Computed values

HfSnS4 (hafnium tin sulfide) (P-3m1, #164) / PBEsol on HSE06 bands with spin–orbit coupling / electron mobility at 300 K (mean over directions) 54.76 cm²/(V s) / electron mobility at 300 K (in the basal plane) 64.39 cm²/(V s) / electron mobility at 300 K (along c) 35.49 cm²/(V s)
Mg2HgZnTe4 (magnesium mercury zinc telluride) (P3m1, #156) / TPSS (remark: doubtful: it includes the strain energy of another functional's geometry) / formation energy -0.58 eV/atom
CaLiZrIn intermetallic (F-43m, #216) / MS2 / density of states within about 0.2 eV of the Fermi level 0.772 states/eV per atom / mean Fermi velocity 2.322 10⁵ m/s
ordered Cs0.25K0.75H (I4/mmm, #139), +2.4% biaxial strain in the (001) plane / r²SCAN+D3(BJ) / volume 25.8 Å³/atom
Al2Ge4O11 (P-1, #2) / HSE06+D3(BJ) / volume 13.5 Å³/atom
Ca2TeI2 (R-3m, #166) / rVV10 / volume 37.1 Å³/atom
K2LaBiTe4 (potassium lanthanum bismuth telluride) (P2/m, #10) / r²SCAN (remark: without LO-TO splitting) / highest zone-center phonon frequency 143 cm-1
TiTaNbIr intermetallic (F-43m, #216), -1% biaxial strain in the (001) plane / r²SCAN+SOC / density of states within about 0.2 eV of the Fermi level 0.712 states/eV per atom / mean Fermi velocity 3.657 10⁵ m/s / energy relative to the unstrained cell 3.762 meV/atom / mean in-plane stress, positive in tension -3.806 GPa